Calculated properties

PBEsol ΔSCF on r²SCAN+rVV10 geometries run on bare (111)-oriented copper surface, surface Cu atom (bonded to 9 Cu, and to I and In of the adsorbate; level with the adsorbate-free surface's top heavy atom) beside reacted InI3 (split into In (on Cu) and 3 × I (on Cu)), adsorbed at a surface density of 1.14 × 10¹⁴ per cm² (remark: its lab check passed, but had no case like this; other products may be lower) finished: EB(Cu 2p3/2) (EF = 0, calibrated to one experimental line) = 932.81 eV, ΔEB(Cu 2p3/2) relative to the substrate line = 0.00 eV